formula & symmetry & method & result \\
\hline
Ge2ON2 & Cmc21 & DFT-r2SCAN & elastic stiffness constant C$_{44}$ 105 GPa; elastic stiffness constant C$_{55}$ 36.9 GPa; elastic stiffness constant C$_{66}$ 47.2 GPa \\
C6H18I4N2Pb & P21/c & r2SCAN+rVV10 & elastic stiffness constant C$_{46}$ -2.7 GPa \\